Task: estimate the PBEsol result for a (100)-oriented La2Mg2NSb2 surface in I4/mmm (9.1 Å thick film).
Answer: γ_surf 1.03 J/m2

Task: estimate the HISS result for the (100) surface of LaSeCl in Pnma (11.3 Å film) (remark: doubtful: it includes the strain energy of another functional's geometry).
Answer: γ_surf 0.72 J/m2

Task: estimate the LDA result for a (001)-oriented S2Se2V5 surface in C2/m (19.3 Å thick film) (remark: doubtful: it includes the strain energy of another functional's geometry).
Answer: γ_surf 0.94 J/m2

Q: What does rMS-RPBEl give for the (111) surface of Ir6Al2B in Fm-3m (13.6 Å film) (remark: doubtful: it includes the strain energy of another functional's geometry)?
A: The γ_surf is 2.42 J/m2.

Q: What does LDA give for a (100)-oriented Nb3Ni5Sb5 surface in C2 (4.6 Å thick film) (remark: doubtful: it includes the strain energy of another functional's geometry)?
A: The γ_surf is 1.86 J/m2.

Q: What does MACE-MPA-0 (machine-learned potential) give for a (100)-oriented Cu2GdSi2 surface in I4/mmm (4.0 Å thick film)?
A: The γ_surf is 1.42 J/m2.

Task: estimate the PBEsol result for a (100)-oriented InIr surface in C2/m (12.0 Å thick film).
Answer: γ_surf 1.68 J/m2

Q: What does SevenNet-l3i5+D3(BJ) (machine-learned potential) give for a (10-10)-oriented CsMo3Te3 surface in P63/m (8.7 Å thick film)?
A: The γ_surf is 0.25 J/m2.

Task: estimate the r2SCAN+rVV10 result for a (10-10)-oriented Ga3MgNi4 surface in R-3m (4.7 Å thick film) (remark: doubtful: the cells may differ in a second way, such as a distortion that only some of them made, so their differences needn't come from the stated change).
Answer: γ_surf 1.60 J/m2

Q: What does HSE06 give for a (11-20)-oriented CdInSSb surface in R3m (4.4 Å thick film) (remark: doubtful: it includes the strain energy of another functional's geometry)?
A: The γ_surf is 0.26 J/m2.

Q: What does AM05 give for the (100) surface of Zr2AuC in Cmcm (4.9 Å film) (remark: doubtful: it includes the strain energy of another functional's geometry)?
A: The γ_surf is 2.49 J/m2.

Task: estimate the r²SCAN result for a (100)-oriented HfMo2Ta6 surface in C2/m (9.8 Å thick film).
Answer: γ_surf 3.20 J/m2

Q: What does MS0 give for a (100)-oriented CHfN2Zr2 surface in I4/mmm (9.7 Å thick film) (remark: doubtful: it includes the strain energy of another functional's geometry)?
A: The γ_surf is 3.03 J/m2.

Q: What does MACE-MPA-0 (machine-learned potential) give for a (11-20)-oriented AlHSiSr surface in P3m1 (16.8 Å thick film)?
A: The γ_surf is 0.94 J/m2.

Q: What does PBEsol+D3(BJ) give for a (010)-oriented CdHgTe4Zn2 surface in Cm (6.6 Å thick film) (remark: doubtful: it includes the strain energy of another functional's geometry)?
A: The γ_surf is 0.48 J/m2.

Task: estimate the MACE-MPA-0 (machine-learned potential) result for the (100) surface of V5Al in Cmmm (6.4 Å film).
Answer: γ_surf 2.30 J/m2

Q: What does r2SCAN+SOC give for the (11-20) surface of La3P2S in P-3m1 (10.5 Å film)?
A: The γ_surf is 1.24 J/m2.

Q: What does r²SCAN give for a (100)-oriented Cd2Hg2MgS5 surface in I-4m2 (6.2 Å thick film)?
A: The γ_surf is 0.44 J/m2.

Q: What does SevenNet-0 (machine-learned potential) give for the (100) surface of RbAgGaF6 in C2 (11.5 Å film) (remark: doubtful)?
A: The γ_surf is 0.24 J/m2.

Task: estimate the r²SCAN result for a (11-20)-oriented LiO3Ru surface in R-3c (5.1 Å thick film).
Answer: γ_surf 1.25 J/m2

Q: What does PBEsol give for the (100) surface of PrB4 in P4/mbm (3.6 Å film)?
A: The γ_surf is 2.28 J/m2.

Task: estimate the PET-OMAD-S (machine-learned potential) result for a (11-20)-oriented HSSc surface in P-6m2 (3.5 Å thick film).
Answer: γ_surf 1.00 J/m2

Q: What does LDA give for a (110)-oriented PPtRu surface in F-43m (7.8 Å thick film) (remark: doubtful: it includes the strain energy of another functional's geometry)?
A: The γ_surf is 2.14 J/m2.

Q: What does BLYP+D3 give for the (100) surface of AgCuS in Pnma (7.9 Å film) (remark: doubtful: it includes the strain energy of another functional's geometry)?
A: The γ_surf is 1.54 J/m2.